First-principles data

an adlayer of SiH on Si-terminated Mo5Si3(110), 1.01 nm² cell
functional: optB88-vdW//rev-vdW-DF2
remark: not checked against measurements; at best metastable in rev-vdW-DF2; lies above a mixture of thinner and denser layers in rev-vdW-DF2
average formation energy per adsorbed species at 14.9 per square nanometre, relative to SiH4 and H2 in the gas phase: 0.21 eV

wurtzite AlN (P63mc), Pd on Al's site
functional: HSE06
shortest Pd–N bond length, q = +2: 1.95 Å
off-centre displacement of the Pd atom at charge +2: 0.12 Å
shortest Pd–N bond length, q = +1: 1.99 Å
off-centre displacement of the Pd atom at charge +1: 0.10 Å
shortest Pd–N bond length, q = 0: 2.07 Å
off-centre displacement of the Pd atom at charge 0: 0.01 Å